At the PBE0-D3(BJ) level, the gas-phase reaction Ta(NEtMe)5 + NH3 → Ta(NH2)(NEtMe)4 + HNEtMe (remark: not checked against measurements) shows a reaction enthalpy change, ΔH_rxn (298 K) of -7.8 kJ mol⁻¹ and an entropy of reaction at 298 K and 1 bar of 55 J/(mol K).
At the r²SCAN level, the recoil ejection of F from the surface of dimerized Si(100) (2×1) carrying 2.5 F atoms/nm² on former OH sites of an adlayer of one OH and one H per dimer, with all OH lined up on one side of the row (F recoil perpendicular to and away from the surface, site 0.60 Å below the outermost atom, 1 F–Si surface bond, cell area 1.18 nm², 0 K) (remark: Bader's method divides the host's own bonds unreliably) shows an avg. Bader charge (bonded Si neighbors, pre-kick) of 0.77 e.